First-principles data

- W₃B₄ (space group Immm, No. 71): r2SCAN meta-GGA volume 10 Å³ per atom